- amorphous SiO₂ with 4.1 OH/nm², trimethylindium adsorbed, 1.45 nm² cell: optB88-vdW//r²SCAN+rVV10 (remark: not checked against measurements; one patch of a glass that a learned potential made; the slab has a lower form) molecular adsorption energy (negative if bound) -0.82 eV